amorphous indium gallium zinc oxide with an atomic ratio of In:Ga:Zn = 1:1:4, O atom (neighbours Ga at 1.86 Å (which has 3 O), Zn at 1.94 Å (4 O), In at 2.05 Å (6 O); 3.19 Å from the defect) at an O vacancy holding one H (charge -1; as H on metal; the missing O was bonded to 1 Ga and 2 Zn; nearest metals Zn at 1.4 Å, Ga at 1.8 Å, Zn at 2.0 Å, Zn at 3.4 Å and In at 3.6 Å) by r²SCAN ΔSCF (remark: not checked against measurements; a learned potential made the glass; it may ionize in a larger cell; metals trap two of the electrons, and in HSE06 such forms are almost never as stable as charge +1; without the cell's charged background, about 0.2 eV higher per unit of positive charge) → core-level O 1s binding-energy shift (relative to its element's mean in the defect-free film) -0.82 eV